Computed values

PBEsol run on AlB2-type B₂Ta (P6/mmm, No. 191) finished: lattice parameter a = 3.086 Å, c-axis length = 3.285 Å, ρ = 12.42 g/cm³, nearest-neighbor distance averaged over all atoms = 1.995 Å, minimum first-shell distance around Ta = 2.423 Å, distance from Ta to its farthest first-shell neighbor = 2.423 Å [measured: a = 3.098 Å (hexagonal), density 12.58 g/cm³]